Calculated properties

1. amorphous-phase InGaZnO4, In atom (bonded to 6 O; 3.66 Å from the defect) at an O vacancy holding one H (charge -1; as H on metal; the missing O was bonded to 2 Ga and 1 Zn; nearest metals Ga at 1.9 Å, Zn at 2.1 Å, Ga at 2.7 Å, Ga at 3.1 Å and Zn at 3.4 Å): r²SCAN (remark: not checked against measurements; a learned potential made the glass; it may ionize in a larger cell; metals trap two of the electrons, and in HSE06 such forms are almost never as stable as charge +1; without the cell's charged background, about 0.2 eV higher per unit of positive charge; with the core hole its sign may differ) initial-state In 1s binding-energy shift (relative to its element's mean in the defect-free film) -0.34 eV, initial-state In 1s binding-energy shift (relative to the same atom without the defect) -0.16 eV